Simulation summary

(100)-oriented Mg2Pd3As2 surface (C2/m, #12), 9.5 Å thick / hybrid DFT (HSE06) (remark: doubtful: it includes the strain energy of another functional's geometry) / surface energy 0.77 J/m2
(110)-oriented Y3Ru2Au surface (P4/mmm, #123), 12.0 Å thick / SevenNet-l3i5 (machine-learned potential) / surface energy 0.92 J/m2
(001)-oriented Ca2W2N5 surface (C2/m, #12), 11.4 Å thick / DFT (r2SCAN) / surface energy 0.82 J/m2
(11-20)-oriented KNaCd2Sb2 surface (P-3m1, #164), 9.6 Å thick / WC (remark: doubtful: it includes the strain energy of another functional's geometry) / surface energy 0.31 J/m2